When AcPd2F8 in Immm is calculated with r²SCAN, the reflectance dip wavelength is 510 nm and the reflectance at the local minimum of the reflection spectrum is 20 %.
When Pt2AgSn in Fm-3m is calculated with r²SCAN, the calculated band gap including spin-orbit coupling is 0.00 eV.
When Ag2Au3Zn7 in P2/m is calculated with r²SCAN, the real part ε1 of the complex permittivity for 633 nm light is -16 and the ε″(633 nm) is 26.
We ran r²SCAN on BaAgAl in C2/m and found that its formation energy is -0.25 eV per atom.
We ran r²SCAN+rVV10 on BaBi2CuS4 in Cmcm and found that its density of states at the Fermi energy is 0.15 per eV per atom.
When CsCl-type LiPb is calculated with r²SCAN, the B0 is 36 GPa.
We ran r²SCAN+rVV10 on Na3Ac3US8 in R-3m and found that its conduction-band effective mass is 3.10 mₑ.
When Rb4PuF10 in P4/m is calculated with r²SCAN, the total magnetic moment per atom is 0.13 μB per atom.